Task: estimate the PBEsol result for B2LaS6Sc [R-3, No. 148].
Answer: theoretical band gap 1.88 eV

Q: What does HSEsol give for O6Pb2SnTi [P4mm, No. 99] (-1.5% biaxial strain in the (001) plane)?
A: The theoretical band gap is 3.07 eV.